## amorphous HfO₂ on an amorphous InGa₃Zn₂O₈ substrate, added F atom (bonded to 1 Hf at 1.99 Å; 1.1 Å into the amorphous InGa3Zn2O8 from the interface) at an O vacancy with added F (charge +1; 1.1 Å into the amorphous InGa3Zn2O8 from the interface) in a stack
HSE06 results
remark: one small model of the interface; includes a wider rearrangement of the stack
fluorine partial atomic charge (IAO scheme, ground state): -0.50 e

## amorphous HfO₂ on an amorphous In₂O₃ substrate, added F atom (bonded to 2 In at 2.34 to 2.37 Å with an angle of 115°; 6.6 Å into the amorphous In2O3 from the interface) at an O vacancy with added 2 F (charge 0; 5.5 Å into the amorphous In2O3 from the interface) in a stack
HSE06 results
remark: one small model of the interface; includes a wider rearrangement of the stack
fluorine partial atomic charge (IAO scheme, ground state): -0.54 e